DFT results

Calculations on B segregated at the Σ5 (310)[001] symmetric tilt grain boundary in fcc Cu (lowest-energy site, one solute atom per 0.81 nm²) with r2SCAN yield a r<sub>min</sub>(B–Cu) measured from the solute of 2.10 angstrom, a Bader charge of the B solute of -0.36 e and a site volume of the B solute from Voronoi tessellation of 8.4 Å^3.